Crystal & Symmetry & Functional & Result \\
\hline
NbVS$_5$ & P2$_1$/m & r2SCAN+rVV10 & Nb 4d PDOS per atom integrated over occupied states 4.0; V 3d PDOS per atom integrated over occupied states 3.7; barycentre of the filled part of the V 3d band referenced to the Fermi energy -2.59 eV; S 3p PDOS per atom integrated over occupied states 4.4; barycentre of the filled part of the S 3p band referenced to the Fermi energy -3.93 eV \\
HfTaAlC & P$\bar{6}$m2 & DFT-r2SCAN & C 2p PDOS per atom integrated over occupied states 3.3; barycentre of the filled part of the C 2p band referenced to the Fermi energy -4.46 eV \\
Sr$_4$CuMn$_2$O$_9$ & P1 & r2SCAN+U & Cu 3d PDOS per atom integrated over occupied states 9.2; Cu 3d-band center vs. VBM (occupied states) -3.65 eV; Mn 3d PDOS per atom integrated over occupied states 4.8; Mn 3d-band center vs. VBM (occupied states) -3.88 eV; O 2p PDOS per atom integrated over occupied states 5.1; O 2p-band center vs. VBM (occupied states) -2.40 eV \\
KTi2V3O12 & R-3c & DFT-r2SCAN & O 2p PDOS per atom integrated over occupied states 4.8; O 2p-band center vs. VBM (occupied states) -2.33 eV \\
CsMgTiBr$_6$ & C2 & r2SCAN+U+rVV10 & Cs 5p PDOS per atom integrated over occupied states 6.0; Cs 5p-band center vs. VBM (occupied states) -7.64 eV; Ti 3d PDOS per atom integrated over occupied states 2.4; Ti 3d-band center vs. VBM (occupied states) -2.05 eV; Br 4p PDOS per atom integrated over occupied states 5.6; Br 4p-band center vs. VBM (occupied states) -2.38 eV \\
La2Cr2C2N & C2/m & DFT-r2SCAN & C 2p PDOS per atom integrated over occupied states 3.2; barycentre of the filled part of the C 2p band referenced to the Fermi energy -3.28 eV; N 2p PDOS per atom integrated over occupied states 3.9; barycentre of the filled part of the N 2p band referenced to the Fermi energy -4.70 eV \\
NaCeCl$_4$ & P$\bar{1}$ & r2SCAN+U & Ce 5d PDOS per atom integrated over occupied states 1.5; Ce 4f PDOS per atom integrated over occupied states 1.2; Ce 4f-band center vs. VBM (occupied states) -0.23 eV; Cl 3p PDOS per atom integrated over occupied states 5.5; Cl 3p-band center vs. VBM (occupied states) -2.91 eV \\
LaNiB$_3$O$_7$ & Cmme & r2SCAN+U & B 2p PDOS per atom integrated over occupied states 1.0; B 2p-band center vs. VBM (occupied states) -6.21 eV; O 2p PDOS per atom integrated over occupied states 4.9; O 2p-band center vs. VBM (occupied states) -3.91 eV \\
CsRb3K2F6 & C2/m & DFT-r2SCAN & Cs 5p PDOS per atom integrated over occupied states 5.9; Cs 5p-band center vs. VBM (occupied states) -5.05 eV; Rb 4p PDOS per atom integrated over occupied states 6.0; Rb 4p-band center vs. VBM (occupied states) -7.55 eV; K 3p PDOS per atom integrated over occupied states 6.0; K 3p-band center vs. VBM (occupied states) -10.12 eV \\
Li$_4$BiInO$_6$ & C2 & DFT-r2SCAN & In 5p PDOS per atom integrated over occupied states 0.7; In 5p-band center vs. VBM (occupied states) -2.70 eV; O 2p PDOS per atom integrated over occupied states 5.1; O 2p-band center vs. VBM (occupied states) -1.58 eV \\
RbNbV$_2$O$_8$ & Pnma & DFT-r2SCAN & O 2p PDOS per atom integrated over occupied states 4.8; O 2p-band center vs. VBM (occupied states) -1.92 eV \\
C$_8$H$_4$IMnO$_3$ & P2$_1$2$_1$2$_1$ & r2SCAN+rVV10 & O 2p PDOS per atom integrated over occupied states 4.4; O 2p-band center vs. VBM (occupied states) -5.80 eV; I 5p PDOS per atom integrated over occupied states 4.9; I 5p-band center vs. VBM (occupied states) -1.49 eV \\